DFT-r2SCAN predicts that CaAg2Au4Ge (R-3m) has a distance between the nearest gold and germanium atoms of 2.61 Å, a distance between the nearest silver and gold atoms of 2.80 Å and a distance between the nearest calcium and gold atoms of 3.01 Å.